| crystal | space group | case | theory | volume [Å³ per atom] |
|---|---|---|---|---|
| Mn-In compound MnIn | #191 | uniaxial strain ∥ [112̄0]: +2% | HSE12 | 23.5 |
| lanthanum rhodium gallium germanide (LaRh₂GaGe) | #107 | - | r2SCAN | 18.8 |
| calcium cadmium selenide (CaCdSe₂) | #166 | - | PBEsol+D3(BJ) | 22.9 |
| Nb-W compound NbW | #65 | external pressure of 10 GPa | PBEsol | 15.8 |